Calculated properties

1. surface species SiCl2OCH(CH2N(CH3)2)(CH3) on Si-terminated NiSi2(111): optB88-vdW//rev-vdW-DF2 (remark: the same calculation in rev-vdW-DF2 missed its lab check) formation energy (against CH4(g), NH3(g), H2O(g), SiH4(g), HCl(g) and H2(g)) 0.15 eV
2. clean ruthenium (0001) surface, reaction RuCpEt(CO)2 → C9H9O2Ru* + H* (by C-H scission; RuCpEt(CO)2 = dicarbonyl(cyclopentadienyl)(ethyl)ruthenium) at a full inhibitor layer of acetic acid (bound by AcOH → C2H3O2* + ½ H2; 7.6 per nm²), less one molecule per cell,, A = 1.57 nm², P = 10 Pa: transition-state theory on r2SCAN+rVV10 (remark: not checked against measurements; a by-product's leaving isn't counted; a product has no bond to the surface, and might desorb; assumes that the H is carried off; other bonds change too; with estimated vibrations) log10(r_net / s⁻¹) per site at 150 °C, competing reactions neglected -9.4, log10(r_net / s⁻¹) per site at 250 °C, competing reactions neglected -8.2, log10(r_net / s⁻¹) per site at 350 °C, competing reactions neglected -7.4
3. pseudomorphic Nb on bare TiC(100): r2SCAN+rVV10 biaxial coherency strain relative to the film's own unstrained body-centered cubic (100) plane (positive in tension) -7.2 %, in-plane misfit strain with respect to fcc (100) of the same atomic volume (positive in tension) 4.1 %
4. a-InGaZnO4 at a low density of 5.24 g/cm³, O atom (of a hydroxyl; neighbours In at 2.20 Å (which has 6 O), In at 2.22 Å (6 O), In at 2.22 Å (6 O); H at 0.982 Å; 0.98 Å from the defect) at interstitial H (charge +1; as a hydroxyl; nearest metals Zn at 2.4 Å, Zn at 2.4 Å, In at 2.7 Å, In at 2.7 Å and In at 2.7 Å): HSE06 ΔSCF on r2SCAN geometries (remark: a learned potential made the glass; without the cell's charged background, about 0.2 eV higher per unit of positive charge) core-electron binding energy shift ΔCEBE of O 1s from the O mean in the defect-free film 1.38 eV
5. SiO2 on the polar faces of 4H-SiC (model 2), C atom (bonded to 1 O at 1.46 Å and 3 Si at 1.90 to 1.92 Å; 0.7 Å into the 4H-SiC from the interface at the C face (000-1) of 4H-SiC) in a stack: hybrid DFT (HSE06) (remark: one small model of the interface) IAO partial charge on C in the ground state -0.55 e
6. hydroxylated α-Al2O3(0001) with 15.3 bridging OH/nm², reaction O-H* + Ru(EtCp)2 → O-Ru(EtCp)* + EtCpH (first ligand exchange), periodic surface cell, 1.37 nm²: rev-vdW-DF2//r2SCAN+rVV10 (remark: not checked against measurements; includes a rearrangement after desorption) energy required to desorb the gaseous product -0.72 eV
7. adsorbate-free W(110), surface W atom (bonded to 10 W, and to O of the adsorbate; level with the adsorbate-free surface's top heavy atom; one of 4 alike) beside reacted H2O2 (split into 2 × OH (on W)), coverage 0.88 × 10¹⁴ cm⁻²: RPBE ΔSCF on r2SCAN+rVV10 geometries (remark: its lab check passed, but had no case like this; other products may be lower) W 4f7/2 BE (vs. EF, one-point calibration to experiment) 31.28 eV, W 4f7/2 relative binding energy (substrate line set to zero) -0.11 eV
8. loss of one F atom from adsorbed POF3 to the Mo(110) surface, leaving PF2O* and F*: harmonic transition-state theory on optB88-vdW//rev-vdW-DF2 (remark: the same calculation in rev-vdW-DF2 missed its lab check on barriers) log10(k1/s⁻¹), forward step, T = 200 °C 12.8, log10(k1/s⁻¹), forward step, T = 300 °C 12.8, log10(k1/s⁻¹), forward step, T = 400 °C 12.8, log10 of the site-normalized backward rate constant in s⁻¹ at unit coverages, 300 °C -0.5, log10 of the reaction probability per gas-surface collision at 300 °C 0.0